Calculated properties

When the reaction HfH2* + Cl* + H2(g) → HfH3* + HCl(g) at a top Hf atom (originally bonded to 4 O and 3 Cl) on chlorinated m-HfO2(-111) with 9.2 Cl/nm² (1.31 nm² surface cell) is calculated with HSE06-D3(BJ)//r2SCAN+rVV10 (remark: not checked against measurements; includes the strain of a crowded layer; may include a rearrangement of the surface), the reaction energy of the ligand's uptake is 0.20 eV.
When the reaction AlCl2* + F* + HCl(g) → AlCl3* + HF(g) at a top Al atom (originally bonded to 5 F) on α-AlF3(11-20) slab (1.39 nm² surface cell) is calculated with r2SCAN+rVV10 (remark: not checked against measurements; a state may be metastable), the reaction energy of the ligand's uptake is 1.03 eV.
We ran HSE06-D3(BJ)//r2SCAN+rVV10 on the reaction Al(CH3)2* + F* + Al(CH3)3(g) → Al(CH3)3* + AlF(CH3)2(g) at a top Al atom (originally bonded to 3 F and 3 O) on F-terminated α-Al2O3(0001) (10.2 F/nm²) (on a reconstructed surface, cell area 1.37 nm²) (remark: not checked against measurements; a state may be metastable; the starting site has a lower form; the surface has many rebuilt forms, and lower ones may exist) and found that its reaction energy of the ligand's uptake is -0.03 eV.
We ran rev-vdW-DF2//r2SCAN+rVV10 on the reaction HfBr2* + F* + SiBr4(g) → HfBr3* + SiFBr3(g) at the added Hf atom (originally bonded to 6 F) on HfF4(100) with an extra HfF4 formula unit (1.52 nm² surface cell) (remark: not checked against measurements) and found that its reaction energy of the ligand's uptake is -0.17 eV.
We ran RPBE//r2SCAN+rVV10 on the reaction Hf(NMe2)2* + F* + HNMe2(g) → Hf(NMe2)3* + HF(g) at a top Hf atom (originally bonded to 6 F) on HfF4(100) (1.52 nm² surface cell) (remark: not checked against measurements; a state may be metastable) and found that its reaction energy of the ligand's uptake is 2.83 eV.
When the reaction Hf(HCOO)2* + F* + HCOOH(g) → Hf(HCOO)3* + HF(g) at a top Hf atom (originally bonded to already come out onto the surface, 6.3 Å from its site, and has 6 F) on fluorinated monoclinic HfO2(-111), with 18.3 F per nm² (in a rebuilt form of the surface, 1.31 nm² cell) is calculated with ωB97M-V//r2SCAN+rVV10 (remark: not checked against measurements; the surface has many rebuilt forms, and lower ones may exist; the surface is metastable, as it has a lower form), the reaction energy of the ligand's uptake is -0.14 eV.